Relaxed structures from a DFT study of C on As's site at the As core of the 90° Shockley partial in BAs (F-43m)

They can include metastable forms and reference structures, such as a clean host or a free molecule. Learned potentials proposed many of the starting structures, and made any amorphous part.

The defect in the dipole's cell (As287B288C, charge -3), relaxed in r2SCAN:
576
Lattice="16.5858 -16.6472 0.0114 18.557 16.6472 -0.0169 0 0 13.5337" pbc="T T T"
As 17.329 -14.211 0.025
B 19.24 -13.5 0.025
As 13.276 -11.462 0.013
As 19.151 -11.43 0.018
B 15.23 -10.75 0.018
B 21.066 -10.708 0.012
As 9.278 -8.704 0.011
As 15.198 -8.666 0.014
As 21.035 -8.657 0.01
B 17.156 -7.972 0.015
As 17.176 -5.895 0.016
As 22.972 -5.934 0.005
B 24.909 -5.299 0.019
B 7.258 -5.178 0.009
B 13.26 -5.181 0.01
B 19.136 -5.205 0.014
As 24.928 -3.278 0.022
As 30.617 -3.188 0.003
As 7.191 -3.084 0.003
As 13.34 -3.092 0.013
As 19.217 -3.132 0.02
B 26.827 -2.576 0.005
B 3.215 -2.434 0.025
B 15.353 -2.417 0.015
B 21.178 -2.448 0.015
As 21.346 -0.373 0.02
As 15.571 -0.341 0.029
B 0.996 0.348 0.038
B 17.555 0.348 0.016
B 23.306 0.277 0.007
B 30.281 0.273 -0.006
As 23.712 2.334 -0.006
As 29.966 2.345 0.003
As 17.791 2.421 0.015
As 6.494 2.489 0.007
As 12.063 2.558 0.025
B 19.782 3.111 0.014
B 31.915 3.106 0.004
B 14 3.183 0.011
As 14.074 5.235 0.007
As 19.889 5.187 0.01
B 27.834 5.812 -0.005
B 16.019 5.908 0.006
B 21.875 5.865 0.01
As 16.049 7.969 0.003
As 21.906 7.951 0.006
B 23.877 8.642 0.005
B 12.183 8.67 -0.004
B 17.993 8.661 0.002
As 12.165 10.721 -0.006
As 17.972 10.733 0
As 23.86 10.74 0.001
B 14.092 11.405 -0.008
B 19.913 11.429 0.001
As 19.837 13.505 0.002
B 15.925 14.188 -0.005
As 2.994 -0.342 0.069
B 6.746 0.392 0.079
B 11.604 0.573 0.3
B 9.952 0.567 0.995
As 9.328 2.545 1.527
B 10.279 -5.133 1.649
As 10.303 -3.012 1.591
B 7.363 5.971 1.644
As 14.399 -14.226 1.706
B 16.327 -13.51 1.712
As 16.233 -11.437 1.708
As 22.041 -11.397 1.694
B 12.251 -10.798 1.705
B 18.169 -10.736 1.708
As 12.233 -8.686 1.698
As 18.134 -8.665 1.706
As 23.931 -8.646 1.679
B 8.291 -7.981 1.704
B 14.208 -7.977 1.707
B 20.074 -7.966 1.703
B 25.875 -7.997 1.694
As 25.872 -5.971 1.699
As 8.29 -5.852 1.695
As 14.226 -5.881 1.709
As 20.09 -5.902 1.706
B 27.787 -5.264 1.708
B 16.208 -5.198 1.71
B 22.036 -5.225 1.699
As 22.1 -3.159 1.706
As 27.772 -3.216 1.713
As 4.245 -3.11 1.718
As 16.29 -3.117 1.717
B 24.048 -2.507 1.707
B 29.679 -2.505 1.7
B 6.201 -2.37 1.73
B 12.386 -2.355 1.686
B 18.276 -2.43 1.714
As 29.354 -0.472 1.694
As 18.454 -0.353 1.723
As 24.171 -0.417 1.702
B 26.182 0.234 1.724
B 20.431 0.334 1.713
B 33.217 0.336 1.682
B 14.694 0.366 1.733
As 26.74 2.258 1.705
As 14.898 2.444 1.707
As 20.731 2.402 1.707
As 3.642 2.451 1.709
B 28.866 2.95 1.693
B 16.862 3.126 1.708
B 22.772 3.065 1.704
B 5.518 3.194 1.69
B 11.178 3.313 1.685
As 28.825 5.089 1.691
As 16.964 5.198 1.7
As 22.856 5.151 1.7
As 11.203 5.318 1.69
B 24.865 5.797 1.696
B 18.928 5.888 1.701
B 13.139 5.951 1.692
As 24.881 7.927 1.692
As 13.152 7.992 1.689
As 18.964 7.964 1.696
B 15.087 8.668 1.692
B 20.926 8.656 1.696
As 15.064 10.725 1.687
As 20.909 10.74 1.694
B 16.989 11.425 1.688
B 22.865 11.448 1.694
As 16.912 13.494 1.684
B 18.827 14.198 1.689
As 18.608 16.289 1.69
As 12.729 -0.283 1.772
B 3.97 0.372 1.771
As 6.037 -0.269 1.869
As 9.847 -0.238 3.031
B 9.405 -2.302 3.292
B 30.35 0.285 3.333
B 8.35 3.281 3.25
As 8.332 5.304 3.314
As 17.331 -14.21 3.404
B 19.241 -13.495 3.407
As 13.284 -11.459 3.396
As 19.151 -11.428 3.399
B 15.236 -10.748 3.398
B 21.071 -10.72 3.393
As 9.279 -8.701 3.394
As 15.203 -8.667 3.397
As 21.038 -8.664 3.392
B 11.248 -7.965 3.385
B 17.159 -7.972 3.397
B 22.968 -7.977 3.378
As 17.179 -5.895 3.399
As 22.973 -5.937 3.388
As 11.255 -5.844 3.37
B 24.913 -5.308 3.385
B 13.25 -5.165 3.401
B 19.139 -5.204 3.398
B 7.309 -5.121 3.396
As 24.93 -3.287 3.391
As 30.629 -3.191 3.385
As 13.307 -3.067 3.412
As 19.222 -3.132 3.401
As 7.298 -2.98 3.393
B 26.832 -2.592 3.446
B 3.198 -2.437 3.4
B 15.336 -2.409 3.413
B 21.184 -2.449 3.4
As 21.349 -0.374 3.4
As 32.324 -0.372 3.381
As 2.971 -0.344 3.414
B 0.993 0.35 3.391
B 17.548 0.35 3.434
B 23.305 0.281 3.396
B 11.79 0.398 3.447
As 23.719 2.34 3.416
As 17.794 2.423 3.405
As 29.986 2.356 3.373
As 12.025 2.487 3.374
As 6.471 2.558 3.396
B 25.827 2.964 3.43
B 13.974 3.149 3.394
B 19.788 3.111 3.401
B 31.929 3.112 3.377
As 25.848 5.09 3.412
As 14.06 5.218 3.385
As 19.894 5.189 3.393
B 27.84 5.817 3.388
B 16.011 5.895 3.389
B 21.883 5.868 3.392
B 10.251 5.977 3.376
As 10.251 8.002 3.384
As 16.043 7.961 3.383
As 21.916 7.96 3.387
B 12.19 8.663 3.382
B 17.988 8.656 3.386
B 23.895 8.652 3.384
As 12.178 10.703 3.382
As 17.968 10.728 3.381
As 23.889 10.77 3.381
B 14.099 11.401 3.385
B 19.907 11.425 3.383
As 19.828 13.501 3.379
B 15.938 14.187 3.377
As 15.545 -0.333 3.455
As 26.591 -0.589 3.637
B 6.928 0.562 3.696
B 8.572 0.558 4.404
As 9.189 2.526 4.929
As 10.291 -3.011 5.043
As 24.293 -0.553 4.966
B 7.371 5.96 5.031
As 14.402 -14.227 5.093
B 16.33 -13.511 5.097
As 16.235 -11.437 5.093
As 22.039 -11.387 5.093
B 12.281 -10.761 5.087
B 18.17 -10.737 5.092
As 12.251 -8.665 5.079
As 18.134 -8.665 5.09
As 23.937 -8.646 5.066
B 8.29 -7.983 5.088
B 14.219 -7.965 5.087
B 20.074 -7.969 5.086
B 25.873 -7.976 5.084
As 8.29 -5.857 5.085
As 14.237 -5.878 5.087
As 20.09 -5.908 5.088
As 25.874 -5.944 5.09
B 27.81 -5.292 5.094
B 16.217 -5.196 5.091
B 22.033 -5.234 5.082
B 10.273 -5.133 5.067
As 27.799 -3.264 5.109
As 22.097 -3.183 5.087
As 4.225 -3.127 5.083
As 16.305 -3.118 5.095
B 24.038 -2.564 5.079
B 29.669 -2.503 5.073
B 6.159 -2.373 5.082
B 18.293 -2.427 5.096
B 12.336 -2.349 5.125
As 18.5 -0.353 5.112
As 29.519 -0.409 5.051
B 20.484 0.336 5.106
B 33.265 0.338 5.069
B 3.848 0.368 5.121
As 26.995 2.313 5.124
As 14.883 2.444 5.096
As 20.739 2.407 5.096
As 3.638 2.458 5.089
B 16.857 3.122 5.092
B 22.765 3.075 5.095
B 28.963 3.064 5.084
B 5.522 3.215 5.092
B 11.128 3.184 5.061
As 11.175 5.245 5.063
As 16.961 5.198 5.084
As 22.855 5.16 5.088
As 28.88 5.152 5.078
B 24.858 5.821 5.093
B 13.118 5.915 5.076
B 18.928 5.884 5.084
As 24.877 7.938 5.082
As 13.142 7.969 5.075
As 18.963 7.961 5.078
B 15.083 8.648 5.074
B 20.924 8.65 5.078
As 15.068 10.704 5.069
As 20.905 10.733 5.073
B 16.992 11.419 5.072
B 22.858 11.436 5.071
As 16.923 13.49 5.067
B 18.84 14.197 5.074
As 18.653 16.292 5.079
As 5.8 -0.289 5.172
As 12.495 -0.258 5.248
B 27.549 0.276 5.224
B 14.575 0.373 5.157
As 8.676 -0.267 6.408
B 9.135 -2.331 6.666
B 30.41 0.285 6.741
B 8.346 3.262 6.662
As 8.322 5.291 6.718
As 17.335 -14.209 6.793
B 19.244 -13.496 6.792
As 13.287 -11.454 6.783
As 19.156 -11.424 6.785
B 15.238 -10.743 6.786
B 21.071 -10.7 6.78
As 9.283 -8.697 6.781
As 15.204 -8.661 6.782
As 21.044 -8.646 6.778
B 11.255 -7.973 6.768
B 17.162 -7.967 6.783
B 22.979 -7.956 6.762
As 11.27 -5.863 6.752
As 17.183 -5.89 6.784
As 22.992 -5.907 6.773
B 7.257 -5.177 6.775
B 13.263 -5.179 6.778
B 19.147 -5.2 6.783
B 24.936 -5.247 6.784
As 24.978 -3.199 6.798
As 30.642 -3.212 6.755
As 7.19 -3.083 6.77
As 13.342 -3.09 6.781
As 19.235 -3.125 6.786
B 26.927 -2.58 6.819
B 3.217 -2.434 6.792
B 15.357 -2.415 6.785
B 21.208 -2.447 6.782
As 21.465 -0.379 6.767
As 32.36 -0.376 6.758
As 3.001 -0.341 6.839
As 15.58 -0.34 6.802
B 17.572 0.348 6.793
B 23.522 0.281 6.77
B 1.01 0.35 6.81
B 6.744 0.392 6.846
As 23.771 2.345 6.762
As 17.798 2.422 6.785
As 29.998 2.356 6.783
As 6.493 2.489 6.774
As 12.062 2.557 6.793
B 25.854 2.947 6.802
B 19.791 3.109 6.786
B 31.938 3.115 6.777
B 13.998 3.185 6.778
As 25.861 5.088 6.78
As 14.073 5.237 6.773
As 19.892 5.186 6.778
B 27.845 5.823 6.769
B 16.019 5.908 6.773
B 21.878 5.862 6.779
B 10.248 5.96 6.752
As 10.25 7.994 6.759
As 16.05 7.968 6.769
As 21.907 7.951 6.772
B 23.877 8.644 6.77
B 12.19 8.655 6.77
B 17.993 8.66 6.769
As 12.178 10.697 6.779
As 17.974 10.731 6.766
As 23.859 10.742 6.766
B 14.104 11.385 6.755
B 19.914 11.428 6.767
As 19.839 13.505 6.769
B 15.946 14.179 6.756
As 27.194 -0.581 7.083
B 11.602 0.573 7.068
B 9.95 0.567 7.761
As 9.327 2.544 8.294
As 23.935 -8.636 8.448
B 10.28 -5.13 8.416
As 10.304 -3.01 8.358
As 29.477 -0.547 8.355
B 7.364 5.978 8.412
As 14.413 -14.224 8.479
B 16.337 -13.507 8.482
As 16.239 -11.434 8.477
As 22.043 -11.392 8.462
B 12.256 -10.793 8.473
B 18.174 -10.732 8.476
As 12.237 -8.681 8.466
As 18.14 -8.659 8.473
B 8.292 -7.974 8.472
B 14.211 -7.973 8.475
B 20.081 -7.958 8.471
B 25.874 -7.979 8.464
As 14.231 -5.878 8.476
As 20.103 -5.893 8.473
As 25.876 -5.945 8.475
As 8.291 -5.847 8.462
B 27.803 -5.286 8.497
B 16.214 -5.195 8.477
B 22.051 -5.208 8.469
As 27.797 -3.253 8.539
As 4.245 -3.109 8.485
As 16.3 -3.113 8.483
As 22.13 -3.145 8.476
B 29.709 -2.57 8.452
B 24.076 -2.48 8.493
B 6.2 -2.369 8.498
B 12.386 -2.354 8.453
B 18.293 -2.427 8.479
As 18.507 -0.355 8.484
As 24.336 -0.424 8.529
As 12.728 -0.282 8.537
B 20.529 0.331 8.479
B 33.242 0.336 8.461
B 3.972 0.373 8.542
B 14.692 0.367 8.498
As 26.776 2.222 8.549
As 14.898 2.445 8.472
As 20.758 2.402 8.472
As 3.644 2.453 8.477
B 28.875 2.957 8.476
B 16.862 3.127 8.474
B 22.796 3.057 8.473
B 5.52 3.197 8.458
B 11.177 3.312 8.452
As 28.834 5.096 8.461
As 16.963 5.2 8.466
As 22.865 5.151 8.466
As 11.203 5.317 8.458
B 24.865 5.825 8.468
B 13.14 5.946 8.462
B 18.928 5.889 8.467
As 24.878 7.943 8.458
As 13.156 7.984 8.463
As 18.964 7.965 8.463
B 15.089 8.663 8.46
B 20.925 8.656 8.462
As 15.069 10.718 8.457
As 20.909 10.74 8.461
B 16.993 11.42 8.457
B 22.865 11.449 8.461
As 16.917 13.488 8.454
B 18.831 14.196 8.458
As 18.624 16.289 8.468
As 6.037 -0.268 8.639
B 26.36 0.093 8.883
As 9.846 -0.238 9.797
B 8.35 3.282 10.017
B 22.98 -7.953 10.146
As 11.257 -5.841 10.136
B 9.404 -2.301 10.059
As 32.294 -0.383 10.128
B 30.29 0.281 10.107
As 29.983 2.354 10.142
As 12.025 2.486 10.14
B 31.93 3.105 10.145
As 8.331 5.305 10.08
B 10.25 5.979 10.141
As 10.251 8.004 10.149
As 23.887 10.775 10.148
B 15.937 14.18 10.145
As 17.333 -14.208 10.175
B 19.243 -13.492 10.176
As 13.282 -11.463 10.163
As 19.155 -11.424 10.167
B 15.235 -10.749 10.166
B 21.075 -10.712 10.16
As 9.281 -8.696 10.161
As 15.203 -8.667 10.164
As 21.047 -8.651 10.16
B 11.248 -7.962 10.152
B 17.161 -7.97 10.164
As 17.183 -5.893 10.165
As 22.996 -5.902 10.158
B 13.251 -5.163 10.167
B 19.145 -5.2 10.164
B 24.939 -5.234 10.16
B 7.309 -5.118 10.164
As 24.995 -3.178 10.176
As 30.633 -3.203 10.168
As 13.309 -3.066 10.177
As 19.235 -3.126 10.168
As 7.298 -2.979 10.16
B 3.197 -2.438 10.169
B 15.339 -2.408 10.176
B 21.203 -2.443 10.169
B 26.875 -2.261 10.189
C 26.867 -0.642 10.189
As 21.432 -0.373 10.195
As 2.971 -0.344 10.188
As 15.552 -0.333 10.211
B 17.56 0.35 10.184
B 23.439 0.287 10.218
B 0.993 0.35 10.169
B 11.788 0.397 10.212
As 17.798 2.423 10.164
As 23.747 2.355 10.192
As 6.471 2.558 10.163
B 25.826 3.022 10.191
B 13.974 3.148 10.16
B 19.792 3.11 10.159
As 25.844 5.12 10.171
As 14.061 5.216 10.154
As 19.895 5.189 10.156
B 27.838 5.827 10.153
B 16.011 5.896 10.157
B 21.882 5.868 10.155
As 16.044 7.962 10.153
As 21.915 7.961 10.151
B 12.192 8.655 10.156
B 17.988 8.656 10.154
B 23.893 8.661 10.151
As 12.18 10.69 10.162
As 17.968 10.728 10.151
B 14.1 11.392 10.153
B 19.907 11.424 10.151
As 19.826 13.5 10.15
B 6.929 0.562 10.464
B 8.572 0.559 11.172
B 27.384 0.115 11.455
As 9.19 2.526 11.695
As 12.245 -8.673 11.844
As 23.937 -8.643 11.831
B 25.872 -7.971 11.845
As 25.87 -5.938 11.85
B 27.791 -5.25 11.84
B 10.273 -5.133 11.834
As 27.764 -3.201 11.832
As 10.291 -3.011 11.809
B 29.656 -2.5 11.845
B 6.159 -2.373 11.85
As 29.409 -0.433 11.795
B 33.212 0.333 11.841
As 26.957 2.243 11.78
B 28.925 3.032 11.836
B 11.128 3.184 11.827
As 28.863 5.132 11.839
As 11.175 5.245 11.829
As 16.962 5.197 11.849
B 24.85 5.839 11.849
B 13.119 5.913 11.845
B 18.928 5.884 11.848
B 7.371 5.962 11.796
As 24.873 7.947 11.846
As 13.142 7.966 11.846
As 18.963 7.961 11.845
B 20.924 8.65 11.844
B 15.082 8.651 11.845
As 15.064 10.709 11.843
As 20.905 10.733 11.841
B 16.988 11.421 11.842
B 22.857 11.436 11.84
As 16.914 13.494 11.842
B 18.832 14.198 11.844
As 18.624 16.29 11.845
As 14.391 -14.23 11.861
B 16.323 -13.515 11.865
As 16.231 -11.441 11.86
As 22.039 -11.387 11.859
B 12.268 -10.773 11.852
B 18.167 -10.739 11.859
As 18.133 -8.667 11.856
B 8.289 -7.981 11.854
B 14.215 -7.97 11.853
B 20.072 -7.969 11.852
As 8.29 -5.856 11.851
As 14.234 -5.881 11.853
As 20.089 -5.908 11.855
B 16.215 -5.197 11.855
B 22.031 -5.23 11.851
As 22.094 -3.178 11.861
As 4.225 -3.127 11.852
As 16.303 -3.119 11.858
B 24.028 -2.552 11.873
B 18.289 -2.428 11.857
B 12.336 -2.349 11.89
As 18.489 -0.353 11.862
As 5.801 -0.289 11.941
B 20.464 0.338 11.857
B 3.849 0.368 11.891
B 14.576 0.372 11.917
As 14.883 2.443 11.861
As 20.73 2.409 11.855
As 3.639 2.458 11.858
B 16.858 3.121 11.854
B 22.751 3.082 11.855
B 5.522 3.215 11.859
As 22.849 5.165 11.851
As 24.294 -0.54 11.955
As 12.496 -0.259 12.011
As 8.678 -0.267 13.175
B 9.135 -2.332 13.433
As 26.586 -0.569 13.354
B 8.347 3.262 13.428
B 11.251 -7.978 13.534
B 22.966 -7.973 13.527
As 11.268 -5.867 13.518
As 32.275 -0.376 13.526
B 25.821 2.931 13.497
As 25.847 5.076 13.515
As 8.323 5.29 13.483
B 10.249 5.959 13.516
As 10.249 7.993 13.52
